{"compound": "gas-phase dissociative electron attachment e⁻ + SiH3Ph → SiH2Ph⁻ + H", "method": "r²SCAN-D4//ωB97X-D3(BJ)", "remark": "not checked against measurements", "reaction threshold energy from thermochemistry at 0 K [eV]": 2.23}
{"compound": "gas-phase DI process e⁻ + RhH(PF₃)₂ → 2e⁻ + RhH(PF₃)⁺ + PF₃", "method": "PBE0-D3(BJ)//ωB97X-D3(BJ)", "remark": "not checked against measurements", "reaction threshold energy from thermochemistry at 0 K [eV]": 9.49}
{"compound": "the gas-phase dissociative ionization e⁻ + SiOClBr → SiOCl⁺ + Br + 2 e⁻", "method": "r²SCAN-D4//ωB97X-D3(BJ)", "remark": "not checked against measurements", "reaction threshold energy from thermochemistry at 0 K [eV]": 12.99}
{"compound": "the gas-phase ion-pair formation e⁻ + SnFI → SnF⁺ + I⁻ + e⁻", "method": "CCSD(T)//ωB97X-D3(BJ)", "remark": "not checked against measurements", "reaction threshold energy from thermochemistry at 0 K [eV]": 7.04}
{"compound": "the gas-phase ion-pair formation e⁻ + AlCl3(OH2) → AlCl2(OH2)⁺ + Cl⁻ + e⁻", "method": "B2GP-PLYP-D3(BJ)//ωB97X-D3(BJ)", "remark": "not checked against measurements", "reaction threshold energy from thermochemistry at 0 K [eV]": 7.95}
{"compound": "gas-phase dissociative electron attachment e⁻ + TaCl3(OMe) → TaCl3⁻ + OCH3", "method": "B2GP-PLYP-D3(BJ)//ωB97X-D3(BJ)", "remark": "not checked against measurements; a ground state's spin is unsure", "reaction threshold energy from thermochemistry at 0 K [eV]": 3.39}
{"compound": "gas-phase dissociative attachment (e + Pt(C₂H₄)(CO)₂ → C₂H₄ + Pt(CO)₂⁻)", "method": "r²SCAN-D4//ωB97X-D3(BJ)", "remark": "not checked against measurements", "reaction threshold energy from thermochemistry at 0 K [eV]": 0.07}
{"compound": "gas-phase ion-pair formation e⁻ + Nb(NtBu)F3 → Nb(NtBu)F2⁺ + F⁻ + e⁻", "method": "r²SCAN-D4//ωB97X-D3(BJ)", "remark": "not checked against measurements", "reaction threshold energy from thermochemistry at 0 K [eV]": 10.49}
{"compound": "gas-phase dissociative ionization e⁻ + 1-C4H8 → CH2CHCH2CH2⁺ (rearranged) + H + 2 e⁻", "system": "parent molecule: 1-butene", "method": "r²SCAN-D4//ωB97X-D3(BJ)", "reaction threshold energy from thermochemistry at 0 K [eV]": 10.76}
{"compound": "the gas-phase dissociative ionization e⁻ + nBuNH2 → nBu⁺ (rearranged) + NH2 + 2 e⁻", "system": "parent molecule: butylamine", "method": "r²SCAN-D4//ωB97X-D3(BJ)", "reaction threshold energy from thermochemistry at 0 K [eV]": 10.35}
{"compound": "gas-phase dissociative electron attachment e⁻ + AsH2(NEt2) → AsH2⁻ + NEt2", "method": "CCSD(T)//ωB97X-D3(BJ)", "remark": "not checked against measurements", "reaction threshold energy from thermochemistry at 0 K [eV]": 1.02}
{"compound": "F-atom loss on electron ionization of gaseous FeF₂(CO)₃ (products: FeF(CO)₃⁺ + F + 2 e⁻)", "method": "PBE0-D3(BJ)//ωB97X-D3(BJ)", "remark": "not checked against measurements", "reaction threshold energy from thermochemistry at 0 K [eV]": 11.41}
{"compound": "reaction FeBr₂(CO)₂(g) + e⁻ → FeBr₂(CO)⁻(g) + CO⁺(g) + e⁻", "method": "PBE0-D3(BJ)//ωB97X-D3(BJ)", "remark": "not checked against measurements", "reaction threshold energy from thermochemistry at 0 K [eV]": 12.01}
{"compound": "gas-phase dissociative electron attachment e⁻ + Te(iPr)F → TeF + iPr⁻", "method": "ωB97M-V//ωB97X-D3(BJ)", "remark": "not checked against measurements", "reaction threshold energy from thermochemistry at 0 K [eV]": 2.42}
{"compound": "the gas-phase dissociative electron attachment e⁻ + SiMe2(iBu) → SiMe2⁻ + iBu", "method": "r²SCAN-D4//ωB97X-D3(BJ)", "remark": "not checked against measurements", "reaction threshold energy from thermochemistry at 0 K [eV]": 2.00}
{"compound": "gas-phase ion-pair formation e⁻ + VO(OMe)3 → VO(OMe)2⁻ + OCH3⁺ (rearranged) + e⁻", "method": "PBE0-D3(BJ)//ωB97X-D3(BJ)", "remark": "not checked against measurements", "reaction threshold energy from thermochemistry at 0 K [eV]": 9.63}